Calculated properties

formula  space group  system  functional  remark  result
fluorine incorporated in place of oxygen in an amorphous Ga-Zn-O network (Ga-to-Zn ratio of 1 to 2)  -  at an O site originally bonded to Zn at 1.90 Å, Zn at 1.92 Å, Zn at 1.95 Å, Zn at 2.04 Å  HSE  a learned potential made the glass; not checked against measurements; one site in one model  Fermi level, counted upwards from the conduction band minimum, at which the ion takes two electrons and parts into a neutral O vacancy and a distant ion (charge +1) 0.14 eV
the transition state of the gas-phase protolysis MoO2Cl2 + CH3C(O)OH → MoO2(CH3C(O)O)Cl + HCl  -  singlet path  ωB97X-D3(BJ)  -  imaginary frequency magnitude 30 1/cm; Hirshfeld fragment charge (first reactant) 0.02 e
amorphous oxide with a metal composition of In:Ga:Zn = 3:1:1  -  O atom (bonded to 1 In, 1 Ga and 2 Zn; 3.14 Å from the defect) at interstitial H (charge -1; as H on metal; nearest metals Zn at 1.6 Å, Ga at 1.8 Å, In at 3.1 Å, In at 3.3 Å and In at 3.3 Å)  r²SCAN  not checked against measurements; a learned potential made the glass; usually not the lowest form at this charge; without the cell's charged background, about 0.2 eV higher per unit of positive charge; with the core hole its sign may differ  initial-state O 1s core-level shift (CLS) from the mean O binding energy in the defect-free film 0.37 eV; initial-state O 1s core-level shift (CLS) from the same atom's binding energy in the pristine structure -0.02 eV
Ga dangling bond back-bonded to three N atoms near the SiO₂/GaN(11̄00) interface  -  0.7 Å into the GaN from interface 2, total charge 0, reaction: Ga• + HF → Ga-F + H  HISS  one path at one site in one model; an end point may not be fully relaxed; more than one step, with one saddle converged; not checked against measurements  ΔETS vs. DB⁰ + HF(g) 1.75 eV
bare Ru(0001)  -  Zr atom (bonded to H, 3 N and C, and to 2 Ru of the surface) of intact adsorbed ZrCp(NMe2)3, coverage 0.99 per nm²  PBEsol ΔSCF on r2SCAN+rVV10 geometries  not checked against measurements; partly dissociated, with a bond stretched by over 18%; less sure for a transition metal in a compound  core-level Zr 3d5/2 binding-energy shift (relative to Zr bonded to 3 N and 5 C in gaseous ZrCp(NMe2)3, after adding the adsorbate-free surface's work function) -0.28 eV
zinc-blende InP  F4̄3m  Au_In, charge +1, spin 3/2, about Td symmetry, nucleus: P with 4 In at 2.56 to 2.57 Å, 6.42 Å from the atom with the most spin, mean of 12 alike  PBEsol on HSE06 geometries  the ground state is unsure; a mean over unlike nuclei or directions; not a gapped ground state in this method  local spin population from Voronoi analysis 0.037 electrons
luzonite Ga₀.₇₅Al₀.₂₅As  -  Ag_Ga, an ordered alloy  G₀W₀@r2SCAN + r2SCAN relaxation energies  less sure for a partly filled d or f shell; not converged with the cell's size; not checked against measurements  E(−1/−2) - E_VBM 0.83 eV
α-quartz SiO2(0001) with 9.7 geminal silanols per nm², then modified (OH replaced by Cl: 6.3 per nm²)  -  recoil ejection of SiCl2 from the surface, kick along the outward normal to the group SiCl2 as a whole, which has 2 Si-O bonds to the surface and whose Si lies 3.86 Å below the highest atom, 1.44 nm² cell at 0 K  RPBE on r2SCAN geometries  not checked against measurements  neutral SiCl₂ removal energy at frozen geometry 8.78 eV
gas-phase silyl group transfer between VCl₄ and SiH₄ producing V(SiH₃)Cl₃ and HCl  -  -  r2SCAN-D4//ωB97X-D3(BJ)  not checked against measurements  enthalpic barrier at 298 K from infinitely separated reactants along the doublet reaction path 148.4 kJ mol⁻¹
bixbyite In2O3  Ia-3  Al on In's site next to Ga on In's site, charge +1, spin 1/2, on the In site with 6 O at a mean 2.18 Å and the In site with 6 O at a mean 2.19 Å, about C1 symmetry, nucleus: In with 6 O at 2.09 to 2.36 Å, 4.77 Å from the atom with the most spin  DD-PBE0 on HSE06 geometries  -  CQ(¹¹⁵In) -216 MHz; local spin population from Voronoi analysis 0.001 electrons
interstitial H in amorphous In-W-O with an In/W atomic ratio of 5/1  -  165-atom sample no. 4, Fermi level at the conduction band minimum, against ½H2  HSE06 (relaxed in HSE06)  a learned potential made the glass; the activation energy is too high, to judge by measurements on In-Ga-Zn oxides  ΔEf(min) + ΔEm(long-range) for charge state +1 0.39 eV
single He atom on free-standing single-layer 1H-MoTe₂ with a monovacancy in the upper Te plane  -  -  HSE06-D3(BJ) on r2SCAN+rVV10 geometries  r2SCAN+rVV10 missed its lab check on the few such cases measured; partly strain, at r2SCAN+rVV10's lattice constant  ETS − E_sheet − E_gas for permeation 3.59 eV; penetration barrier from the upper-side physisorption minimum 3.62 eV
clean InN (101̄0)  -  reaction AlCl3(g) → AlCl2* + Cl* (dissociative adsorption; AlCl2 goes to the N atom and Cl to the In atom) at two bonded surface atoms (bare In and bare N), 1.61 nm² cell  rev-vdW-DF2//r2SCAN+rVV10  r2SCAN+rVV10 missed its lab check on barriers; the saddle may be that of another motion  activation energy with respect to the adsorbed reactant 0.49 eV; ETS relative to separated reactants -2.87 eV; reverse activation barrier Ea(rev) 0.83 eV
a single Re adatom on monolayer 1T-PtSe2  -  unreacted with the surface  r2SCAN+rVV10  this method missed its lab check; rests on an intact structure that is metastable against reacting with the surface  atomic binding energy to the surface, referenced to the atom in vacuum (positive if bound) 2.19 eV
the gas-phase protolysis SiBr4 + CH3SH → SiBr3SCH3 + HBr  -  -  CCSD(T)//ωB97X-D3(BJ)  -  enthalpy change of the reaction at 298 K 12.9 kJ mol⁻¹
Br-doped wurtzite CdS (P6₃mc) with 6.25% of the S sites replaced by Br (1.2×10²¹ cm⁻³)  -  periodic array of neutral dopants, at the undoped r2SCAN+rVV10 lattice, no spin-orbit coupling  r²SCAN  the same calculation in HSE06 missed its lab check  Drude effective mass in the c direction of the dopant-free host with the same number of electrons in rigid bands 0.487 m0; rigid-band optical mass m*_opt perpendicular to c of the undoped crystal at matched electron density 0.519 m0